Simulation summary

- Zn₃SeTe₂ (space group F222): GGA-PBE volume 27.5 Å³/atom
- (110)-oriented WCu surface (space group Cmme), thickness t = 10.2 Å: EAM (force field) surface energy 2.24 J/m2
- AgAlCl₄ (space group C2/m), atomically thin sheet, 3-layer stack: rev-vdW-DF2 ionization potential 6.65 eV
- Mn3Co2Ni7 (space group P2/m), neutral Ni vacancy (site 5 of 5), 24-atom cell, from the pure elements: GGA-PBEsol formation energy 1.99 eV
- CdInAlO4 (space group R3m), Pb substituting for In, under +1.5% of biaxial strain in the (0001) plane (on the ordered crystal's own axes), 1 in 4: r²SCAN (remark: doubtful) net spin moment of the cell 0.125 μB, largest spin moment on one atom 0.033 μB
- SnCuO₂ (space group P4mm), atomically thin sheet, 3-layer stack: PBE+D3(BJ) cleavage energy 0.39 J/m2
- ThSb₂ (space group Cmme), arsenic-on-antimony substitution (5-fold site), doped at 1 in 16, biaxially strained by +1.5% in the (110) plane: PET-MAD-S 1.6 (machine-learned potential) substitution energy -0.41 eV
- Ge2N2O (space group Cmc21), (010) surface, 11.6 Å film: GGA-PBEsol electron affinity 4.90 eV
- (112̄0)-oriented TaW₂MoN₄ surface (space group P3m1), thickness t = 7.2 Å: r²SCAN (remark: doubtful: it includes the strain energy of another functional's geometry) surface energy 2.68 J/m2
- Hf₂TiSe₆ (space group C2/m), atomically thin sheet, 1 monolayer: optB88-vdW ionization potential 5.62 eV
- AuAlC₂N₄ (space group C2/m): GGA-PBE lattice constant a 9.767 Å, lattice constant b 3.167 Å, lattice constant c 6.372 Å
- ScTaO₄ (space group Cmc2₁): LDA volume 12.2 Å³/atom